DFT results

bare (10-10) face of AlN, Al atom (in AlCl2; bonded to 2 Cl, and to 2 N and Al of the surface) of reacted AlCl3 (split into AlCl2 (on Al and N) and Cl (on Al)), coverage 1.08 per nm² | r2SCAN ΔSCF on r2SCAN+rVV10 geometries (remark: its lab check passed, but had no case like this; other products may be lower) | ΔEB(Al 2p3/2) relative to the substrate line: 2.36 eV | initial-state contribution to the substrate-referenced aluminum 2p3/2 binding-energy shift: 2.20 eV | relaxation contribution to the Al 2p3/2 chemical shift with respect to the substrate peak: 0.16 eV
Al2O3(0001) (α phase, clean surface), surface Al atom (bonded to 3 O, and to Cl of the adsorbate; 0.6 Å above the adsorbate-free surface's top heavy atom) beside reacted HCl (split into Cl (on Al) and H (on O)), coverage 0.73 per nm² | PBEsol ΔSCF on r2SCAN+rVV10 geometries (remark: its lab check passed, but had no case like this; other products may be lower) | ΔEB(Al 2p3/2) relative to the substrate line: 0.09 eV